Calculated properties

a-(HfO₂)₀.₄₄₃(Al₂O₃)₀.₁₉₈(TiO₂)₀.₃₅₉ by r2SCAN+rVV10 (remark: a learned potential made the glass) => density 6.186 g/cm³, Young's modulus 152 GPa, mean coordination of the cations 5.79, mean bond length 1.989 Å, formation energy -3.44 eV/atom
amorphous Hf55Si26Al19 oxide by r2SCAN+rVV10 (remark: a learned potential made the glass) => density 6.419 g/cm³, Young's modulus 113 GPa, mean coordination of the cations 5.32, mean bond length 1.959 Å, formation energy -3.40 eV/atom
a-(ZrO₂)₀.₆₀₆(La₂O₃)₀.₁₉₄(Y₂O₃)₀.₀₉₇(BaO)₀.₁₀₃ by r2SCAN+rVV10 (remark: a learned potential made the glass) => density 5.637 g/cm³, Young's modulus 99.4 GPa, mean coordination of the cations 6.49, mean bond length 2.329 Å, formation energy -3.69 eV/atom
a-SiO₂–ZrO₂ (87 mol% SiO₂, 13 mol% ZrO₂) by r2SCAN+rVV10 (remark: a learned potential made the glass) => density 2.524 g/cm³, Young's modulus 59.3 GPa, mean coordination of the cations 4.11, mean bond length 1.678 Å, formation energy -3.04 eV/atom
a-(In₂O₃)₀.₃₅₄(Ga₂O₃)₀.₁₈₅(ZnO)₀.₃₀₈(SnO₂)₀.₁₅₄ by r2SCAN+rVV10 (remark: a learned potential made the glass) => density 6.240 g/cm³, Young's modulus 106 GPa, mean coordination of the cations 5.10, mean bond length 2.064 Å, formation energy -1.80 eV/atom
a-In₂O₃–ZnO (40.8 mol% In₂O₃, 59.2 mol% ZnO) by r2SCAN+rVV10 (remark: a learned potential made the glass) => density 6.539 g/cm³, Young's modulus 108 GPa, mean coordination of the cations 5.07, mean bond length 2.105 Å, formation energy -1.69 eV/atom
amorphous Ag24Si21Se55 by r2SCAN+rVV10 (remark: a learned potential made the glass) => density 5.054 g/cm³, Young's modulus 28.8 GPa, mean coordination 3.64, mean bond length 2.530 Å, formation energy -0.267 eV/atom
a-Si₂₇As₂₀Te₅₃ (at.%) by r2SCAN+rVV10 (remark: a learned potential made the glass) => density 4.527 g/cm³, Young's modulus 19.1 GPa, mean coordination 2.74, mean bond length 2.532 Å, formation energy 0.0430 eV/atom
amorphous Ta58Ti42 oxide by r2SCAN+rVV10 (remark: a learned potential made the glass) => density 6.353 g/cm³, Young's modulus 96.7 GPa, mean coordination of the cations 5.62, mean bond length 1.942 Å, formation energy -3.12 eV/atom
a-In₇As₃₁Se₆₂ (at.%) by r2SCAN+rVV10 (remark: a learned potential made the glass) => density 4.635 g/cm³, Young's modulus 17.7 GPa, mean coordination 2.62, formation energy -0.118 eV/atom
Co₅₅Al₁₈Sc₅B₂₂ metallic glass (at.%) by DFT (r2SCAN) (remark: a learned potential made the glass) => density 6.583 g/cm³, mean coordination 12.0, mean bond length 2.458 Å, formation energy -0.171 eV/atom
amorphous Ti78Nb13Ta9 oxide by r2SCAN+rVV10 (remark: a learned potential made the glass) => density 4.530 g/cm³, Young's modulus 114 GPa, mean coordination of the cations 5.68, mean bond length 1.948 Å, formation energy -3.21 eV/atom